Calculated properties

[MACE-MPA-0 (machine-learned potential)] C15 Ir2Ca: average volume per atom = 18 Å³/atom
[vdW-DF-cx] ZnTiO2Cl2 [Pmm2]: hole conductivity effective mass (directional harmonic mean) = 2.270 m0
[GGA-PBEsol] WC-type VC: density = 5.741 g/cm³, avg. NN distance rNN = 2.098 Å, a = 2.812 Å, c = 2.659 Å, average distance from the V site to its 6 nearest neighbors = 2.098 Å; vs experiment: VC (face-centred cubic, Fm-3m): density = 5.77 g/cm³
[r2SCAN meta-GGA] Pt6GeAl [P4/mmm], at 1.5 GPa: N(E) within ~0.2 eV of EF = 0.447 states/eV per atom
[PET-OMAD-S (machine-learned potential)] Ga3N2Bi [I-4m2]: heat of formation = -0.2 eV/atom
[GGA-PBE] Au6PdPt [P4/mmm, no. 123], (001)-plane biaxial strain: -2.4%: average volume per atom = 17 Å³/atom
[GGA-PBEsol] Ru3TaC4 [Cmmm, no. 65] (remark: doubtful: it includes the strain energy of another functional's geometry): heat of formation = 0.5 eV/atom
[GGA-PBEsol] Y3NaS3TeSe [P-6, no. 174]: heat of formation = -1.3 eV/atom